r2SCAN+rVV10 predicts that Ca4Rh [Cmce] has a formation energy of -0.19 eV/atom. r2SCAN+rVV10 predicts that tetragonal thallium(I) hexachloroosmate(IV) (Tl2OsCl6) [#139] has a formation energy of -1.00 eV/atom. DFT (r2SCAN) gives hexagonal ZrRhGa [#194] a formation energy of -0.82 eV/atom. DFT (r2SCAN) predicts that orthorhombic Sc2Ni3 [#71] has a formation energy of -0.42 eV/atom. DFT (r2SCAN) gives rhombohedral Y3Co7Zn2 [#166] a formation energy of -0.15 eV/atom. DFT (r2SCAN) gives Ti3VC2Sb2 [P3m1] a formation energy of -0.68 eV/atom. DFT (r2SCAN) gives orthorhombic YMg4Ru [#65] a formation energy of -0.13 eV/atom. DFT (r2SCAN) predicts that tetragonal Ba2Cu3AgAs4 [#115] has a formation energy of -0.59 eV/atom. DFT (r2SCAN) gives tetragonal Hf2Fe2CoIrAl2 [#115] a formation energy of -0.53 eV/atom. DFT (r2SCAN) predicts that tetragonal CeBi2Cu2O4S2 [#139] has a formation energy of -1.56 eV/atom. DFT (r2SCAN) predicts that tetragonal Ca2IrPt3Al4 [#115] has a formation energy of -1.06 eV/atom. r2SCAN+rVV10 gives Pb2CuUSe5 [Cmc21] a formation energy of -0.84 eV/atom. r2SCAN+rVV10 gives rhombohedral Y3Ag3TiSe8 [#166] a formation energy of -1.33 eV/atom. r2SCAN+U predicts that monoclinic KMnW2O8 [#12] has a formation energy of -2.17 eV/atom. DFT (r2SCAN) gives hexagonal MgNbB4 [#191] a formation energy of -0.51 eV/atom. DFT (r2SCAN) gives YScNiPt [F-43m] a formation energy of -0.81 eV/atom. DFT (r2SCAN) predicts that orthorhombic ScZrRh [#63] has a formation energy of -0.65 eV/atom. r2SCAN+rVV10 gives tetragonal Sc2SnTe [#141] a formation energy of -1.04 eV/atom. r2SCAN+U gives Ba2V5O9 [P4/mmm] a formation energy of -2.55 eV/atom. r2SCAN+U gives cubic ZnNpF6 [#225] a formation energy of -3.40 eV/atom. DFT (r2SCAN) gives cubic ZrPtZnIn [#216] a formation energy of -0.63 eV/atom. DFT (r2SCAN) predicts that tetragonal Sr2NiBiN [#123] has a formation energy of -0.71 eV/atom. DFT (r2SCAN) predicts that hexagonal Cu6AuGe2 [#189] has a formation energy of 0.08 eV/atom. r2SCAN+rVV10 predicts that rhombohedral Cs4SrSn3Se9 [#146] has a formation energy of -1.16 eV/atom.